Computed values

ZnO in the P63mc structure containing 5.9×10²⁰ tin impurities per cubic centimeter on 1.39% of the zinc lattice positions, neutral dopants in a periodic supercell, undoped r2SCAN lattice parameters, without SOC; r2SCAN meta-GGA (remark: not checked against measurements; its carriers just fill a band of the ordered array, and might be free in a random alloy); change in energy with doping of the lowest level arising from valence band edge splitting -0.250 eV; spectral weight of the lowest VBM-derived level 8 %; Ev(doped) − Ev(undoped) for the second-lowest sublevel of the split edge 0.006 eV; spectral weight carried by the second-lowest component of the split valence band maximum 89 %